Calculated properties

Formula & System & Functional & Result \\
\hline
the first transition state in the aqueous cleavage of the In-As bond of InCl2(H2O)-AsH2 (a cluster model of InAs) by water & 3 further explicit waters, in pure water, hydrolysis; at this point: H transfer & B3LYP-D4/C-PCM & d(In–As) for the bond to the leaving group 2.591 Å; magnitude of the imaginary vibrational frequency 811 cm⁻¹ \\
third intermediate in the aqueous cleavage of the In-As bond of In(OH)2(H2O)-AsH2 (a cluster model of InAs) by HF2⁻ & 3 further explicit waters, etchant at 1 mol/L, a path on which the metal first binds the new group; at this point: with the bond whole and a new group other than water on the metal & B3LYP-D4/C-PCM & d(In–As) for the bond to the leaving group 2.681 Å \\